1. interstitial O near the interface of amorphous Al2O3 on amorphous InGaZn4O7, 2.5 Å into the amorphous InGaZn4O7 from interface 2, bonded to 3 In at charge 0, bonded to 3 In at charge -2: r2SCAN (remark: one site in one model; a metastable level in HSE06; the glass itself may hold the carrier; the defect moves or rebonds away from this site; the same calculation in HSE06 missed its lab check) Fermi level above the amorphous InGaZn4O7 VBM at which charge states 0 and -1 have equal formation energy 1.03 eV
2. O-deficient site (V_O) with 2 H added, close to the a-HfO2/a-InGaZn4O7 interface, 0.9 Å into the a-InGaZn4O7 from interface 2: HSE06 (remark: one site in one model; a metastable level; the passivant doesn't stay bonded at the defect; the defect moves or rebonds away from this site; a nearby site is lower; a lower state of another sort isn't counted; its depth differs with its charge; this method missed its lab check) Fermi level above the amorphous InGaZn4O7 VBM at which charge states +4 and +3 have equal formation energy 1.39 eV